Calculations on Nb2VPd (space group P4/mmm) with r2SCAN yield a σ_abs/V for a small spherical nanoparticle in water at λ = 400–700 nm of 12 μm²/μm³ and a σ_abs/V for a small spherical nanoparticle in water at λ = 700–1350 nm of 3.4 μm²/μm³.
Calculations on KFr3Po2 (space group P-4m2) with r2SCAN+rVV10 yield a d_NN(Fr–Po) of 3.83 angstrom and a d_NN(K–Po) of 3.83 angstrom.
With r2SCAN, we obtain for GaTi4N2 (space group Cmcm) a ρλ along the worst axis of 35.4 ×10⁻¹⁶ Ω m².
With r2SCAN+rVV10 shifted to the HSE06 gap, we obtain for CeSrAs2 (space group P63/mmc) a calculated absorption threshold measured from the band-gap energy of 0.28 eV, an energy at which direct absorption first reaches 10 per micrometre of 1.49 eV, a direct optical absorption coefficient α at λ = 589 nm of 55 per μm and an ideal solar cell efficiency η (thickness L = 0.5 μm, direct absorption) of 25.6 %.
With r2SCAN+U, we obtain for NpLiCl5 (space group C2/c) a Np 6d orbital occupancy per atom of 2.1, a Np 5f orbital occupancy per atom of 3.8, a band center ε_5f − E_VBM of occupied Np states of -0.98 eV, a Cl 3p orbital occupancy per atom of 5.4 and a band center ε_3p − E_VBM of occupied Cl states of -1.65 eV.
With r2SCAN, we obtain for V4Cr3 (space group R-3m) a mean V Bader volume of 11.8 Å3 and a mean Cr Bader volume of 13.8 Å3.
Calculations on VO2F (space group P212121) with r2SCAN shifted to the HSE06 gap yield a n (E ∥ a, λ = 589 nm) of 2.09, a refractive index along the b axis at 589 nm of 2.29 and a RI at 589 nm (along c) of 2.30.
Calculations on the 119Sn Mössbauer effect in BiSnK2 (space group Pbcm) with r2SCAN+rVV10 yield an isomer shift at Sn nuclei (CaSnO3 or SnO2 standard) of 2.51 mm/s, a ΔE_Q(Sn) of -1.00 mm/s, a zz component of the Sn electric-field-gradient tensor in its principal axis system of 11.2 ×10²¹ V/m² and an EFG asymmetry (Sn) of 0.69.